1. CoPd2 (C2/m, no. 12), ferromagnetic order: DFT (r2SCAN) unit cell dimension a 10.23 Å, b 2.730 Å, c lattice constant 6.215 Å, theoretical density 10.86 g/cm3, average nearest-neighbor distance ⟨dNN⟩ 2.523 Å, β (conventional cell) 106.6 deg
2. RuCu4Ni4 (I4/mmm, no. 139): DFT (r2SCAN) unit cell dimension a 7.497 Å, c lattice constant 3.645 Å, theoretical density 9.564 g/cm3, average nearest-neighbor distance ⟨dNN⟩ 2.467 Å
3. Al3In3P2As3Sb (Pmm2, no. 25): DFT (r2SCAN) unit cell dimension a 4.160 Å, b 12.52 Å, c lattice constant 5.890 Å, theoretical density 4.512 g/cm3, average nearest-neighbor distance ⟨dNN⟩ 2.492 Å
4. TlPbGeO3F (P-6m2, no. 187), 15 GPa: hybrid DFT (HSE06) unit cell dimension a 5.444 Å, c lattice constant 4.482 Å, theoretical density 7.957 g/cm3, average nearest-neighbor distance ⟨dNN⟩ 1.971 Å, shortest Pb–neighbor distance in the first coordination shell 2.241 Å, maximum distance from Pb to its first-shell neighbors 2.241 Å